formula	symmetry	case	theory	remark	result
LaCuCoP2	I-4m2	(100)-oriented surface, slab thickness = 5.9 Å	r²SCAN	-	density of electronic states g(E) within roughly 0.2 eV on either side of the Fermi level 0.409 states/eV per atom; spin polarisation of the electronic states near the Fermi level -22.80 %; maximum spin magnetic moment on a single atom 1.502 μB
Mg3Ag7Ga2	I4/mmm	neutral Ga vacancy, 24-atom cell	PBEsol	-	density of electronic states g(E) within roughly 0.4 eV on either side of the Fermi level 0.283 states/eV per atom
TiRhZn	P-3m1	(11-20)-oriented surface, slab thickness = 4.3 Å	PBEsol	-	workfunction 4.11 eV
VIn3Ga	R-3m	-	PBEsol	-	formation energy from the elements 0.05 eV per atom
Sn2S2SeTe	Pm	two-dimensional (2D) nanosheet, 1-layer	v2-sregTM	doubtful	electron affinity χ 5.66 eV
In3GaAl2N6	C2	Mg_Al defect, site fraction 1/8	HSE06	doubtful: a missing or small moment may come from starting with too little spin, or none	substitutional energy 3.65 eV
CdAl2S3Se	P1	neutral Al interstitial, 35-atom cell, from the pure elements	PBEsol	-	formation energy 2.76 eV
Ti4AuN3	P6_3/mmc	Cl_N defect (site 1 of 2), 16.7% Cl-doped	r²SCAN	-	density of electronic states g(E) within roughly 0.4 eV on either side of the Fermi level 0.557 states/eV per atom